Simulation summary

compound	space group	method	mean distance from Sr to its 16 nearest neighbours [Å]
BaSrAg2Ga6	Amm2	DFT-r2SCAN	3.481
SrLuCo4Ge4	Cmmm	DFT-r2SCAN	3.175